rev-vdW-DF2 run on reaction Ru(PhEt)(chd)(g) + 37/3 O3(g) → Ru(s) + 14 CO2(g) + 9 H2O(g), PhEt: ethylbenzene, chd: 1,3-cyclohexadiene (remark: this method missed its lab check, putting depositions too far uphill) finished: ΔE_el for the reaction = -93.01 eV, ΔG_rxn (200 °C, each gas at 1 bar) = -99.06 eV, ΔG_rxn (300 °C, each gas at 1 bar) = -100.43 eV, ΔG_rxn (400 °C, each gas at 1 bar) = -101.78 eV
hybrid DFT (HSE06) run on diamond (C), substitutional nickel atom (Ni_C), charge +1, spin 1/2, about C2v symmetry, nucleus: C with 3 C at 1.51 to 1.52 Å and 1 Ni at 1.78 Å, 1.78 Å from the atom with the most spin, mean of 2 alike finished: ¹³C isotropic hyperfine parameter a_iso = -7.33 MHz, ¹³C anisotropic hyperfine parameter b (A∥ = a + 2b) = -1.61 MHz, net unpaired spin inside the atomic Voronoi polyhedron = -0.010 electrons, site-projected net spin of s character (PAW sphere) = -0.001 electrons, atomic p spin population ρ_p (PAW sphere) = -0.011 electrons
DD-PBE0 on HSE06 geometries run on ordered Hf0.5Zr0.5O2 (space group Pc), silicon-tungsten pair (Si_Hf–W_Hf), polar orthorhombic phase, Hf/Zr in alternating (001) planes, q = 0, S = 1, approx. C1 symmetry finished: combined contribution of all hafnium atoms to the net spin magnetisation = 0.03 electrons, combined contribution of all oxygen atoms to the net spin magnetisation = 0.42 electrons, combined contribution of all silicon atoms to the net spin magnetisation = 0.00 electrons, combined contribution of all tungsten atoms to the net spin magnetisation = 1.48 electrons, combined contribution of all zirconium atoms to the net spin magnetisation = 0.08 electrons
DFT (r2SCAN) run on monoclinic ZrO2 (space group P2_1/c), aluminum-tantalum pair (Al_Zr–Ta_Zr), ground-state configuration in each charge state (remark: the supercell may bias an open shell's anisotropy; not checked against measurements) finished: lowest of the three principal elastic dipole components, charge -1, Fermi level pinned to the VBM (positive = lattice dilation) = -23.0 eV, elastic dipole P_mid (intermediate eigenvalue, positive for outward expansion of the crystal), charge -1, E_F = VBM = -5.2 eV, maximum eigenvalue of the elastic dipole tensor P_ij for q = -1 and E_F = E_VBM (positive = expansive) = -4.1 eV
ωB97M-V/SMD//B3LYP-D4 run on SiO2 cluster model Si(OSiH3)2(OH)-OH in the intermediate state of its Si–O bond-breaking reaction with H2F3⁻ in water, 3 further explicit waters, etchant at 1 mol/L, associative path; at this point: adduct finished: Wiberg index of the scissile Si–O bond to the leaving group = 0.42, net atomic charge of the silicon centre from intrinsic atomic orbitals = 1.92 e, intrinsic atomic orbital (IAO) charge of the departing oxygen = -0.72 e, bond order (Wiberg) of the new Si–F linkage = 0.49
DFT (r2SCAN) run on zinc-blende GaAs, nickel interstitial (Ni_i), charge state 0 finished: average Bader charge of 3 As atoms 2.4 Å from the defect center = -0.67 e, average Bader charge of 3 Ga atoms 2.4 Å from the defect center = 0.63 e, Bader charge of one As atom 3.6 Å from the defect center = -0.66 e, average Bader charge of 3 Ga atoms 3.6 Å from the defect center = 0.67 e, Bader charge of one Ga atom 3.8 Å from the defect center = 0.67 e, average Bader charge of 3 As atoms 3.8 Å from the defect center = -0.66 e
harmonic transition-state theory on rev-vdW-DF2 run on conversion of adsorbed Hf(NH3)I4 to adsorbed Hf(NH2)(HI)I3 on the Hf/N-terminated HfN(100) surface (remark: this method missed its lab check on barriers) finished: log10(k_f/s⁻¹) at 200 °C = -2.5, log10(k_f/s⁻¹) at 300 °C = 0.0, log10(k_f/s⁻¹) at 400 °C = 1.8, log10 of the reverse rate constant in s⁻¹ at 300 °C = 10.2
ωB97X-D3(BJ) run on reactant complex of the gas-phase ligand exchange Ir(Me-amd)(CO)2 + Zn(C2H5)2 → Ir(C2H5)(CO)2 + Zn(Me-amd)(C2H5), singlet; Me-amd: N,N'-dimethylacetamidinate finished: entropy relative to the separated reactants at 298 K and 1 bar = -196.5 J/(mol K), Ir···Zn separation in the additional bonding contact between the reactants = 2.84 Å, Mayer bond index of the additional Ir–Zn bond joining the two reactants = 0.15, q_Hirshfeld (first reactant fragment) = 0.18 e